First-principles data

r²SCAN predicts that Au1 Cu5 Ga2 (space group I4/mmm, #139) (remark: doubtful: the cell and its end members may not have kept one structure) has an energy of mixing from Cu3Ga and Au3Ga in the Pm-3m structure of 12.57 meV/atom.